NpTe in Fm-3m, I substituting for Te, 1 in 16 | DFT (LDA) | density of states within about 0.4 eV of the Fermi level: 3.599 states/eV per atom | spin polarisation near the Fermi level: 85.77 % | net spin moment of the cell: 70.77 μB | largest spin moment on one atom: 3.874 μB
La4SnSb2 in I-42d, #122, Ga_Sn defect, 1 in 4 | r²SCAN+SOC | density of states within about 0.4 eV of the Fermi level: 0.850 states/eV per atom
G-phase MnAl12, Cr_Mn defect, 1 in 4 | DFT (r2SCAN) | density of states within about 0.4 eV of the Fermi level: 0.290 states/eV per atom
La4Pt3Cu in Pmm2, #25, v_Pt^{0} defect (site 1 of 3), 32-atom cell | EV93 | density of states within about 0.4 eV of the Fermi level: 0.858 states/eV per atom
L12 Ni3Fe in Pm-3m, #221 | N12 | density of states within about 0.4 eV of the Fermi level: 1.007 states/eV per atom | spin polarisation near the Fermi level: -62.54 % | largest spin moment on one atom: 2.741 μB [lab value: ordered moment 2.97 μB (Cu3Au type, for Fe, ordered, neutron diffraction)]
MnFe14Ge in Cmmm, neutral Fe vacancy (site 6 of 6), 32-atom cell | DFT (PBEsol) | density of states within about 0.4 eV of the Fermi level: 1.053 states/eV per atom | spin polarisation near the Fermi level: 21.31 % | net spin moment of the cell: 58.85 μB | largest spin moment on one atom: 2.366 μB
Mg2Pd3Cu3 in Pmmm, #47, v_Cu^{0} defect (next to 4 Cu, 4 Mg and 4 Pd), 32-atom cell | DFT (r2SCAN) | density of states within about 0.4 eV of the Fermi level: 0.260 states/eV per atom
ScCoTiSi2 in C2/m, #12, Fe_Co defect, 1 in 6 | hybrid DFT (HSE06) | density of states within about 0.4 eV of the Fermi level: 0.324 states/eV per atom